We ran HSE06 on monoclinic SrMg5O6 (space group #12) and found that its mass density is 3.955 g/cm³, its avg. NN distance rNN is 2.065 Å, its a is 5.396 Å, its b-axis length is 9.384 Å, its c is 5.365 Å and its β (conventional cell) is 109.4 °. We ran HSE06 on orthorhombic Cs2RuF2IBr3 (space group #42) and found that its mass density is 3.955 g/cm³, its avg. NN distance rNN is 2.604 Å, its a is 10.57 Å, its b-axis length is 11.40 Å, its c is 10.75 Å and its average distance between each Br atom and its closest neighbour is 2.513 Å. When monoclinic Ca2MgTl4Al2 (space group #12) is calculated with r2SCAN, the mass density is 7.082 g/cm³, the avg. NN distance rNN is 2.932 Å, the a is 11.61 Å, the b-axis length is 4.747 Å, the c is 9.520 Å and the β (conventional cell) is 119.3 °. We ran r2SCAN on trigonal HfZr3Re8 (space group #156) and found that its mass density is 15.56 g/cm³, its avg. NN distance rNN is 2.741 Å, its a is 5.265 Å, its c is 8.632 Å, its average nearest-neighbor distance around Hf (CN = 16) is 3.118 Å and its average nearest-neighbor distance around Zr (CN = 16) is 3.122 Å. When monoclinic In3Al6B2C (space group #12) is calculated with PBEsol, the mass density is 4.344 g/cm³, the avg. NN distance rNN is 2.262 Å, the a is 5.781 Å, the b-axis length is 9.866 Å, the c is 7.720 Å and the β (conventional cell) is 110.3 °. When cubic Mn4RhAu3Sb4 (space group #215) is calculated with PBEsol, the mass density is 9.467 g/cm³, the avg. NN distance rNN is 2.656 Å, the a is 6.263 Å, the average nearest-neighbor distance around Rh (CN = 8) is 2.632 Å and the average nearest-neighbor distance around Au (CN = 8) is 2.740 Å. When monoclinic FeRuGa (space group #6) is calculated with r2SCAN, the mass density is 9.355 g/cm³, the avg. NN distance rNN is 2.580 Å, the average nearest-neighbor distance around Fe (CN = 10) is 2.628 Å and the average nearest-neighbor distance around Ru (CN = 10) is 2.628 Å. When tetragonal Y8Ir6CuAu (space group #139) is calculated with r2SCAN, the mass density is 10.76 g/cm³, the avg. NN distance rNN is 2.958 Å, the a is 4.813 Å, the c is 28.33 Å, the average nearest-neighbor distance around Au (CN = 14) is 3.244 Å and the average nearest-neighbor distance around Cu (CN = 14) is 3.239 Å. When monoclinic Ca3LaInSnGe4 (space group #6) is calculated with r2SCAN, the mass density is 5.229 g/cm³, the avg. NN distance rNN is 2.833 Å, the a is 7.426 Å, the b-axis length is 4.490 Å, the c is 7.461 Å and the β (conventional cell) is 90.98 °. We ran r2SCAN on V4Ni2Pd (space group Cmmm) and found that its mass density is 7.983 g/cm³, its avg. NN distance rNN is 2.362 Å, its a is 4.719 Å, its b-axis length is 8.320 Å, its c is 4.531 Å and its average nearest-neighbor distance around Ni (CN = 12) is 2.564 Å. We ran HSE06 on triclinic Cu4Si2TeSe5 (space group #1) and found that its mass density is 5.270 g/cm³, its avg. NN distance rNN is 2.343 Å, its a is 6.741 Å, its b-axis length is 6.827 Å, its c is 6.882 Å and its average nearest-neighbor distance around Se (CN = 4) is 2.409 Å. We ran r2SCAN on VCu2Ni (space group I-4m2) and found that its mass density is 8.373 g/cm³, its avg. NN distance rNN is 2.536 Å, its average nearest-neighbor distance around Ni (CN = 12) is 2.552 Å and its average nearest-neighbor distance around Cu (CN = 12) is 2.552 Å. When orthorhombic Hf2CuNi5 (space group #25) is calculated with r2SCAN, the mass density is 11.51 g/cm³, the avg. NN distance rNN is 2.513 Å, the average nearest-neighbor distance around Ni (CN = 12) is 2.623 Å and the average nearest-neighbor distance around Cu (CN = 12) is 2.645 Å. When monoclinic Ga6Al2P4Sb3As (space group #8) is calculated with HSE06, the mass density is 4.543 g/cm³, the avg. NN distance rNN is 2.427 Å, the a is 13.31 Å, the b-axis length is 8.096 Å, the c is 9.675 Å and the β (conventional cell) is 133.4 °. We ran HSE06+D3 on BaPb3O4 (space group Pm) and found that its mass density is 8.748 g/cm³, its avg. NN distance rNN is 2.253 Å, its a is 5.603 Å, its b-axis length is 4.854 Å, its c is 5.765 Å and its β (conventional cell) is 94.83 °. We ran HSE06 on tetragonal Al4P2BiAs (space group #82) and found that its mass density is 4.019 g/cm³, its avg. NN distance rNN is 2.431 Å, its a is 5.735 Å, its c is 11.40 Å, its average nearest-neighbor distance around Bi (CN = 4) is 2.665 Å and its average nearest-neighbor distance around As (CN = 4) is 2.488 Å. When Mg8Sn2Se5STe4 (space group Pm) is calculated with r2SCAN, the mass density is 4.780 g/cm³, the avg. NN distance rNN is 2.806 Å, the a is 7.009 Å, the b-axis length is 4.050 Å, the c is 16.92 Å and the β (conventional cell) is 97.91 °. When tetragonal KHg4As3 (space group #123) is calculated with PBEsol, the mass density is 8.806 g/cm³, the avg. NN distance rNN is 2.820 Å, the a is 5.152 Å, the c is 7.574 Å and the average nearest-neighbor distance around As (CN = 5) is 2.809 Å. We ran HSE06+D3 on As4O2SeS3 (space group Cm) and found that its mass density is 4.266 g/cm³, its avg. NN distance rNN is 2.104 Å, its a is 10.74 Å, its b-axis length is 3.859 Å, its c is 9.746 Å and its β (conventional cell) is 102.4 °. We ran PBEsol on hexagonal DyY3Ni2Ge6 (space group #191) and found that its mass density is 7.110 g/cm³, its avg. NN distance rNN is 2.532 Å, its a is 8.136 Å, its c is 4.002 Å, its average nearest-neighbor distance around Y (CN = 12) is 3.063 Å and its average nearest-neighbor distance around Dy (CN = 12) is 3.155 Å. We ran PBEsol on orthorhombic KLi2AgI4 (space group #39) and found that its mass density is 3.730 g/cm³, its avg. NN distance rNN is 2.825 Å, its a is 9.804 Å, its b-axis length is 9.897 Å, its c is 12.27 Å and its average nearest-neighbor distance around K (CN = 4) is 3.339 Å. We ran PBEsol on orthorhombic Rh2Al3In3 (space group #26) and found that its mass density is 7.264 g/cm³, its avg. NN distance rNN is 2.591 Å, its a is 7.916 Å, its b-axis length is 5.140 Å, its c is 7.092 Å and its average nearest-neighbor distance around In (CN = 12) is 3.017 Å. We ran r2SCAN on tetragonal Ti8TaWCo6 (space group #139) and found that its mass density is 8.268 g/cm³, its avg. NN distance rNN is 2.590 Å, its a is 4.271 Å, its c is 24.25 Å, its average nearest-neighbor distance around W (CN = 8) is 2.754 Å and its average nearest-neighbor distance around Ta (CN = 8) is 2.754 Å. When In2ZrTiF10 (space group Cm) is calculated with PBEsol, the mass density is 3.332 g/cm³, the avg. NN distance rNN is 2.016 Å, the a is 10.00 Å, the b-axis length is 7.645 Å, the c is 8.071 Å and the β (conventional cell) is 115.5 °.